Computed values

When hexagonal Pd6GeSi2 in P-62m, no. 189 (+1.5% uniaxial strain along [11-20], other dimensions held) is calculated with r²SCAN, the mean distance to the nearest neighbour is 2.488 Å, the shortest distance from Ge to its first shell of neighbours is 2.519 Å and the longest distance from Ge to its first shell of neighbours is 2.630 Å.
When a 2D form of AsSbSeTe2 is calculated with GGA-PBEsol, the mean distance to the nearest neighbour is 2.832 Å, the height between the outermost atoms is 6.989 Å, the lattice constant a is 4.025 Å and the mean distance from the As site to its 6 nearest neighbours is 2.805 Å.
When trigonal ordered Ge0.75Si0.25 in P3m1, no. 156 (+6.75% shear strain between [0001] and [11-20]) is calculated with GGA-PBEsol, the mean distance to the nearest neighbour is 2.413 Å, the shortest distance from Si to its first shell of neighbours is 2.403 Å and the longest distance from Si to its first shell of neighbours is 2.437 Å.
We ran GGA-PBEsol on hexagonal AgIn in P-6m2, no. 187 (on the lattice of AgAl) and found that its mean distance to the nearest neighbour is 2.753 Å and its mean distance from the In site to its 12 nearest neighbours is 2.845 Å.
When a 2D form of SnO (tin monoxide) (-1.6% biaxial strain in its plane) is calculated with GGA-PBEsol, the mean distance to the nearest neighbour is 2.136 Å, the height between the outermost atoms is 2.705 Å and the shortest distance from Sn to its first shell of neighbours is 2.136 Å.
When Nb3Cu in Pm-3m (on the lattice of Zr3Cu) is calculated with r²SCAN, the mean distance to the nearest neighbour is 3.042 Å and the mean distance from the Nb site to its 12 nearest neighbours is 3.042 Å.
We ran GGA-PBE on tetragonal thallium indium ditelluride in I4/mcm, no. 140 (+1.5% shear strain between [100] and [001]) and found that its mean distance to the nearest neighbour is 3.060 Å, its shortest distance from Te to its first shell of neighbours is 2.860 Å and its longest distance from Te to its first shell of neighbours is 2.861 Å.
When rhombohedral NaLuS2 (sodium lutetium sulfide) in R-3m, no. 166 (+4.5% uniaxial strain along [1-100], other dimensions held) is calculated with r²SCAN, the mean distance to the nearest neighbour is 2.758 Å, the shortest distance from Na to its first shell of neighbours is 2.914 Å and the longest distance from Na to its first shell of neighbours is 2.988 Å.
When orthorhombic ordered Cd0.25Zn0.5Hg0.25Se0.5Te0.5 in Cmm2, no. 35 (+6.75% shear strain between [010] and [100]) is calculated with r²SCAN, the mean distance to the nearest neighbour is 2.585 Å, the shortest distance from Cd to its first shell of neighbours is 2.658 Å and the longest distance from Cd to its first shell of neighbours is 2.811 Å.
We ran PBE+D3(BJ) on SnZrSe4 in P-3m1 (on the lattice of SnGeSe4) and found that its mean distance to the nearest neighbour is 2.691 Å and its mean distance from the Zr site to its 6 nearest neighbours is 2.683 Å.
When monoclinic Ga2Se3 (gallium(III) selenide) in Cc, no. 9 (on the lattice of Ga2S3) is calculated with LDA, the mean distance to the nearest neighbour is 2.321 Å and the mean distance from the Se site to its first shell of neighbours is 2.358 Å.
When Sn5Si7 in P3m1 (on the lattice of Ge5Si7) is calculated with GGA-PBEsol, the mean distance to the nearest neighbour is 2.334 Å and the mean distance from the Sn site to its 4 nearest neighbours is 2.444 Å.
We ran GGA-PBE on rhombohedral Mg2TiGeO6 in R3, no. 146 (-2.4% biaxial strain in the (10-10) plane, other dimensions held) and found that its mean distance to the nearest neighbour is 1.890 Å, its shortest distance from Mg to its first shell of neighbours is 2.002 Å and its longest distance from Mg to its first shell of neighbours is 2.165 Å.
When monoclinic BaPCl in Cc, no. 9 (-3% biaxial strain in the (001) plane, other dimensions held) is calculated with r²SCAN, the mean distance to the nearest neighbour is 2.540 Å, the shortest distance from Cl to its first shell of neighbours is 2.241 Å and the longest distance from Cl to its first shell of neighbours is 2.241 Å.
We ran r²SCAN on trigonal SnSi2CGe2 in P3m1, no. 156 (-3% uniaxial strain along [0001], other dimensions held) and found that its mean distance to the nearest neighbour is 2.194 Å, its shortest distance from C to its first shell of neighbours is 1.873 Å and its longest distance from C to its first shell of neighbours is 1.880 Å.
When MgZnO2 in P-4m2 (+1% biaxial strain in the (001) plane, other dimensions held) is calculated with GGA-PBE, the mean distance to the nearest neighbour is 2.006 Å, the shortest distance from O to its first shell of neighbours is 2.001 Å and the longest distance from O to its first shell of neighbours is 2.020 Å.